Q: What does r2SCAN on r2SCAN+rVV10 geometries give for a C atom (in C4H10Al; bonded to 2 H, C and Al; C-C 1.54 Å, C-Al 1.97 Å) of the adsorbed product of the step O-H* + AlEt3 → O-AlEt2* + C2H6 on α-cristobalite SiO2(101) with 4.9 single silanols per nm² (coverage 0.61 per nm²) (remark: the product may have lower forms)?
A: The Bader charge of C (ground state) is -0.65 e, the Bader charge of C (with the core hole, counting its charge) is -1.30 e and the adsorbate's gain of Bader electrons with the core hole (which overstates the charge transfer) is 0.09.

Q: What does r2SCAN on r2SCAN+rVV10 geometries give for a C atom (in C4F6; bonded to 2 C and F; one of 2 alike) of reacted hexafluorobutadiene (inserted into a surface Ge-Si bond) on H:Si$_{0.5}$Ge$_{0.5}$(100)-(2×1) with both atoms of every dimer singly H-terminated (surface concentration Γ = 0.82 nm⁻²) (remark: one random arrangement of the alloy; other products may be lower)?
A: The Bader charge of C (ground state) is 0.56 e and the range of the initial-state C 1s shifts over the like atoms (highest less lowest) is 0.08 eV.

Q: What does r2SCAN on r2SCAN+rVV10 geometries give for a C atom (bonded to H and 2 C) of intact adsorbed pyridine on bare Ru(0001) surface (surface concentration Γ = 0.99 nm⁻²)?
A: The Bader charge of C (ground state) is -0.16 e, the Bader charge of C (with the core hole, counting its charge) is -1.21 e and the adsorbate's gain of Bader electrons with the core hole (which overstates the charge transfer) is 0.87.

Q: What does r2SCAN on r2SCAN+rVV10 geometries give for a C atom (in C12H33HfN4; bonded to 2 H, N and C; C-N 1.48 Å, C-C 1.52 Å) of reacted Hf(NEtMe)4 (turned into C12H33HfN4 (with H from the slab, on O)) on amorphous Al2O3 with 7.2 OH per nm² (coverage 0.45 per nm²) (remark: one small patch, and a learned potential made the glass; the surface is metastable, as it has a lower form; other products may be lower)?
A: The Bader charge of C (ground state) is 0.33 e, the Bader charge of C (with the core hole, counting its charge) is -0.77 e and the adsorbate's gain of Bader electrons with the core hole (which overstates the charge transfer) is 0.08.

Task: estimate the DFT-r2SCAN result for a complex of C-site O and Si-site As (O$_{C}$–As$_{Si}$) in 4H-SiC (4H structure, charge state +1, at the carbon site coordinated by 4 Si at 1.88 to 1.90 Å and the silicon site coordinated by 4 C at 1.88 to 1.89 Å).
Answer: Bader charge of C (mean over 2 atoms 3.5 Å from the defect's centre) -2.74 e, Bader charge of C (mean over 2 atoms 3.7 Å from the defect's centre) -2.73 e and Bader charge of Si (mean over 2 atoms 4.2 Å from the defect's centre) 2.73 e

Task: estimate the r2SCAN on r2SCAN+rVV10 geometries result for a C atom (bonded to 3 H and C; one of 2 alike) of gaseous isopropoxodimethylaluminium (AlMe2(OiPr)) (isolated gas-phase molecule).
Answer: Bader charge of C (ground state) 0.01 e and Bader charge of C (with the core hole, counting its charge) -1.12 e

Task: estimate the r2SCAN on r2SCAN+rVV10 geometries result for a C atom (in C6H18HfN3; bonded to 3 H and N; one of 6 alike) of the adsorbed product of the step Hf(NMe2)4 → Hf(NMe2)3* + NMe2* on bare Al(111) surface (surface concentration Γ = 0.91 nm⁻²) (remark: the product may have lower forms; the hole is probably overscreened in this small cell; a charge-transfer final state, so the main line may lie higher).
Answer: Bader charge of C (with the core hole, counting its charge) -0.77 e and adsorbate's gain of Bader electrons with the core hole (which overstates the charge transfer) 0.64

Q: What does DFT-r2SCAN give for interstitial C in wurtzite AlN in P63mc (charge -2, atom: C with 1 N at 1.54 Å and 4 Al at 1.80 to 2.01 Å, part of the defect)?
A: The Bader charge of C (ground state) is -1.94 e.

Q: What does r2SCAN on r2SCAN+rVV10 geometries give for a C atom (bonded to 2 H and C, and to Si and Ti of the surface; one of 2 alike) of intact adsorbed C2H4 on bare C54-TiSi2(001) (coverage 0.64 per nm²) (remark: the thin slab distorts; the surface is metastable, as it has a lower form)?
A: The Bader charge of C (ground state) is -0.59 e, the Bader charge of C (with the core hole, counting its charge) is -1.29 e and the adsorbate's gain of Bader electrons with the core hole (which overstates the charge transfer) is 0.51.

Task: estimate the r2SCAN on r2SCAN+rVV10 geometries result for a C atom (in C5H5Co; bonded to H, 2 C and Co; one of 5 alike) of the adsorbed product of the step Co(C5H5)(CO)* → Co(C5H5)* + CO* (earlier: CoCp(CO)2 dissociates at its bond to CO) on bare Mo(110) surface (surface concentration Γ = 0.89 nm⁻²) (remark: the product may have lower forms).
Answer: Bader charge of C (ground state) -0.13 e, Bader charge of C (with the core hole, counting its charge) -1.25 e, adsorbate's gain of Bader electrons with the core hole (which overstates the charge transfer) 0.77 and range of the initial-state C 1s shifts over the like atoms (highest less lowest) 0.13 eV

Task: estimate the r2SCAN on r2SCAN+rVV10 geometries result for a C atom (bonded to 3 H and Si; one of 2 alike) of intact adsorbed SiMe2(NMe2)2 on clean NiAl(110) surface (surface concentration Γ = 1.08 nm⁻²).
Answer: Bader charge of C (ground state) -0.80 e and range of the initial-state C 1s shifts over the like atoms (highest less lowest) 0.34 eV

Q: What does r2SCAN on r2SCAN+rVV10 geometries give for a C atom (in C9H24HfN3; bonded to 2 H, N and C; one of 3 alike) of the adsorbed product of the step Hf(NEtMe)4 → Hf(NEtMe)3* + NEtMe* on bare monoclinic ZrO2(-111) (coverage 0.75 per nm²) (remark: the product may have lower forms)?
A: The Bader charge of C (ground state) is 0.40 e, the Bader charge of C (with the core hole, counting its charge) is -0.73 e, the adsorbate's gain of Bader electrons with the core hole (which overstates the charge transfer) is 0.17 and the range of the initial-state C 1s shifts over the like atoms (highest less lowest) is 0.20 eV.